Crystal; System; Functional; Remark; Result
OH on a Si(100)-(2×1) slab whose dimer atoms each carry one H; adsorbed without dissociation, 0.85/nm²; rev-vdW-DF2//r2SCAN+rVV10; "not checked against measurements; a bond of the surface opens"; adsorption energy (negative if bound) -2.64 eV
m-HfO2(-111), clean surface; ligand transfer O* + MoF6 → O-MoF5* + F*, which hands F to a top Hf atom (originally bonded to 6 O), surface area of 1.31 nm² per cell; ωB97M-V//r2SCAN+rVV10; "not checked against measurements; a higher saddle may lie on the way"; "activation barrier (from the adsorbed state) 0.17 eV; transition-state energy (relative to the separated reactants) -2.72 eV; reverse barrier 0.40 eV"
B2 ScAl; -; RPBE//rev-vdW-DF2; -; harmonic enthalpy of formation at 298 K -0.433 eV/atom
O_Al in γ-TiAl(110) (Al termination, depth 2.7 Å); Miller indices refer to the four-atom cell, O relaxes away from the lattice site; r2SCAN+rVV10 on rescaled rev-vdW-DF2 geometries; "the same calculation in rev-vdW-DF2 missed its lab check on pure metals; the slab may have a lower magnetic state"; "substitution energy (O taken from gaseous H2O minus H2, Al returned to solid Al) 0.33 eV; segregation energy (from the like site 5.5 Å deep, negative if this site is favored) -0.14 eV"